Simulation summary

| crystal | space group | method | calculated band gap [eV] |
|---|---|---|---|
| Ir2SnGe | Pmmn | r2SCAN | 0.00 |